Computed values

two H trapped at one O vacancy in amorphous In–Zn–O with an In:Zn cation ratio of 1:5, Fermi level at the conduction-band minimum, relative to ½O2 and ½H2 by hybrid DFT (HSE06) (remark: a learned potential made the glass; not checked against measurements) -> SD of E_form over sites (charge state +2) 0.42 eV, SD of E_form over sites (charge state 0) 0.36 eV
F occupying the oxygen site in amorphous 3:1:1 In-Ga-Zn oxide, Fermi level at the conduction-band minimum, relative to ½F2 and ½O2 by DD-PBE0 (remark: a learned potential made the glass; not checked against measurements; the sites that gave a value needn't be typical; some sites trap no further electrons; some of its traps are shallow in r2SCAN, and may ionise in a larger cell) -> SD of E_form over sites (charge state -1) 0.66 eV
fluorine incorporated in place of oxygen in a low-density amorphous InGaZnO4 network (mass density 5.24 g/cm³), Fermi level at the conduction-band minimum, relative to ½F2 and ½O2 by HSE06 (relaxed in HSE06) (remark: a learned potential made the glass; not checked against measurements) -> SD of E_form over sites (charge state +1) 0.27 eV
H_O (one H on an O site) in amorphous In-Ga-Zn oxide with In:Ga:Zn = 5:1:3, Fermi level at the conduction-band minimum, relative to ½O2 and ½H2 by HSE06 (relaxed in HSE06) (remark: a learned potential made the glass; not checked against measurements) -> SD of E_form over sites (charge state +1) 0.38 eV
oxygen vacancy (V_O) in amorphous indium gallium zinc oxide with In:Ga:Zn = 1:3:6, electron chemical potential at the CBM, ½O2 as the reservoir by DFT (r2SCAN) (remark: a learned potential made the glass; not checked against measurements; some of its traps are shallow in r2SCAN, and may ionise in a larger cell) -> SD of E_form over sites (charge state 0) 0.27 eV
an O vacancy in amorphous In-Ga oxide (In:Ga = 1:5), Fermi level at the conduction band minimum, against ½O2 by HSE06 (relaxed in HSE06) (remark: a learned potential made the glass; not checked against measurements) -> SD of E_form over sites (charge state +2) 0.79 eV, SD of E_form over sites (charge state 0) 0.34 eV
interstitial fluorine in amorphous indium gallium zinc oxide (In:Ga:Zn = 1:1:4), electron chemical potential at the CBM, ½F2 as the reservoir by HSE06 (relaxed in HSE06) (remark: a learned potential made the glass; not checked against measurements) -> SD of E_form over sites (charge state -1) 0.19 eV
O-vacancy defect in an a-In-Zn-O film composition of In:Zn = 2:1 (atomic), electron chemical potential at the CBM, ½O2 as the reservoir by hybrid DFT (HSE06) (remark: a learned potential made the glass; not checked against measurements) -> SD of E_form over sites (charge state +2) 0.48 eV
interstitial F in amorphous In-Ga-Zn oxide (In:Ga:Zn = 2:1:2), Fermi level at the conduction band minimum, against ½F2 by DFT (r2SCAN) (remark: a learned potential made the glass; not checked against measurements) -> SD of E_form over sites (charge state -1) 0.20 eV
interstitial Cl in amorphous In-Zn oxide (In:Zn = 1:1), Fermi level at the conduction band minimum, against ½Cl2 by DFT (r2SCAN) (remark: a learned potential made the glass; not checked against measurements) -> SD of E_form over sites (charge state -1) 0.35 eV
single H substituting for one O in amorphous Ga–Zn oxide of composition Ga:Zn = 2:1, Fermi level at the conduction-band minimum, relative to ½O2 and ½H2 by HSE06 (relaxed in HSE06) (remark: a learned potential made the glass; not checked against measurements) -> SD of E_form over sites (charge state +1) 0.46 eV
interstitial oxygen in amorphous indium gallium zinc oxide (In:Ga:Zn = 3:2:1), electron chemical potential at the CBM, ½O2 as the reservoir by HISS (remark: a learned potential made the glass; not checked against measurements, and a related check on crystals missed) -> SD of E_form over sites (charge state 0) 0.26 eV, SD of E_form over sites (charge state -2) 0.18 eV
interstitial H in non-crystalline Ga-Zn oxide of metal ratio Ga:Zn = 1:2, electron chemical potential at the CBM, ½H2 as the reservoir by hybrid DFT (HSE06) (remark: a learned potential made the glass; not checked against measurements; some of its traps are shallow in r2SCAN, and may ionise in a larger cell) -> SD of E_form over sites (charge state -1) 0.25 eV
interstitial Cl in amorphous In-Ga-Zn oxide (In:Ga:Zn = 4:2:3), Fermi level at the conduction band minimum, against ½Cl2 by HSE06 (relaxed in HSE06) (remark: a learned potential made the glass; not checked against measurements) -> SD of E_form over sites (charge state -1) 0.48 eV
single H substituting for one O in amorphous Ga–Zn oxide of composition Ga:Zn = 5:1, Fermi level at the conduction-band minimum, relative to ½O2 and ½H2 by DFT (r2SCAN) (remark: a learned potential made the glass; not checked against measurements) -> SD of E_form over sites (charge state +1) 0.41 eV, SD of E_form over sites (charge state -1) 0.43 eV
one F atom replacing one O atom in amorphous In-Zn oxide (In:Zn atomic ratio 1:2), Fermi level at the conduction-band minimum, relative to ½F2 and ½O2 by hybrid DFT (HSE06) (remark: a learned potential made the glass; not checked against measurements; some sites trap no further electrons) -> SD of E_form over sites (charge state +1) 0.29 eV
interstitial fluorine in amorphous indium gallium zinc oxide (In:Ga:Zn = 10:1:1), electron chemical potential at the CBM, ½F2 as the reservoir by HSE06 (relaxed in HSE06) (remark: a learned potential made the glass; not checked against measurements) -> SD of E_form over sites (charge state -1) 0.32 eV
interstitial H in non-crystalline In-Ga oxide of metal ratio In:Ga = 1:1, electron chemical potential at the CBM, ½H2 as the reservoir by HISS (remark: a learned potential made the glass; not checked against measurements; some of its traps are shallow in r2SCAN, and may ionise in a larger cell) -> SD of E_form over sites (charge state -1) 0.38 eV
one N atom replacing one O atom in amorphous In-Ga oxide (In:Ga atomic ratio 3:1), Fermi level at the conduction-band minimum, relative to ½N2 and ½O2 by DFT (r2SCAN) (remark: a learned potential made the glass; not checked against measurements, and a related check on crystals missed) -> SD of E_form over sites (charge state +1) 0.37 eV, SD of E_form over sites (charge state -1) 0.32 eV
amorphous In2O3 with an O vacancy, electron chemical potential at the CBM, ½O2 as the reservoir by hybrid DFT (HSE06) (remark: a learned potential made the glass; not checked against measurements; some of its traps are shallow in r2SCAN, and may ionise in a larger cell) -> SD of E_form over sites (charge state 0) 0.34 eV
interstitial Cl in amorphous In-Ga-Zn oxide (In:Ga:Zn = 4:1:1), Fermi level at the conduction band minimum, against ½Cl2 by DFT (r2SCAN) (remark: a learned potential made the glass; not checked against measurements) -> SD of E_form over sites (charge state -1) 0.36 eV
one F atom replacing one O atom in amorphous In-Ga oxide (In:Ga atomic ratio 1:2), Fermi level at the conduction-band minimum, relative to ½F2 and ½O2 by HISS (remark: a learned potential made the glass; not checked against measurements; some sites trap no further electrons) -> SD of E_form over sites (charge state +1) 0.40 eV
interstitial Cl in non-crystalline In-Zn oxide of metal ratio In:Zn = 5:1, electron chemical potential at the CBM, ½Cl2 as the reservoir by hybrid DFT (HSE06) (remark: a learned potential made the glass; not checked against measurements) -> SD of E_form over sites (charge state -1) 0.49 eV
N on O's site in amorphous In-Ga-Zn oxide (In:Ga:Zn = 1:3:2), Fermi level at the conduction band minimum, against ½N2 and ½O2 by hybrid DFT (HSE06) (remark: a learned potential made the glass; not checked against measurements, and a related check on crystals missed) -> SD of E_form over sites (charge state +1) 0.36 eV, SD of E_form over sites (charge state -1) 0.28 eV
N occupying the oxygen site in amorphous 1:4:1 In-Ga-Zn oxide, Fermi level at the conduction-band minimum, relative to ½N2 and ½O2 by HISS (remark: a learned potential made the glass; not checked against measurements, and a related check on crystals missed) -> SD of E_form over sites (charge state +1) 0.50 eV, SD of E_form over sites (charge state -1) 0.34 eV
interstitial oxygen in amorphous indium gallium zinc oxide (In:Ga:Zn = 1:2:1), electron chemical potential at the CBM, ½O2 as the reservoir by hybrid DFT (HSE06) (remark: a learned potential made the glass; not checked against measurements, and a related check on crystals missed) -> SD of E_form over sites (charge state 0) 0.20 eV, SD of E_form over sites (charge state -2) 0.37 eV
single H substituting for one O in amorphous Ga–Zn oxide of composition Ga:Zn = 1:5, Fermi level at the conduction-band minimum, relative to ½O2 and ½H2 by HSE06 (relaxed in HSE06) (remark: a learned potential made the glass; not checked against measurements) -> SD of E_form over sites (charge state +1) 0.43 eV
N occupying the oxygen site in amorphous 2:1:1 In-Ga-Zn oxide, Fermi level at the conduction-band minimum, relative to ½N2 and ½O2 by DD-PBE0 (remark: a learned potential made the glass; not checked against measurements, and a related check on crystals missed) -> SD of E_form over sites (charge state +1) 0.43 eV, SD of E_form over sites (charge state -1) 0.27 eV
oxygen vacancy (V_O) in amorphous indium gallium zinc oxide with In:Ga:Zn = 1:1:2, electron chemical potential at the CBM, ½O2 as the reservoir by DFT (r2SCAN) (remark: a learned potential made the glass; not checked against measurements) -> SD of E_form over sites (charge state +2) 0.52 eV
interstitial H in amorphous In-Ga-Zn oxide (In:Ga:Zn = 2:2:1), Fermi level at the conduction band minimum, against ½H2 by HISS (remark: a learned potential made the glass; not checked against measurements) -> SD of E_form over sites (charge state +1) 0.28 eV, σ(E_form) over sites (q = -1, hydride only at q = -1) 0.44 eV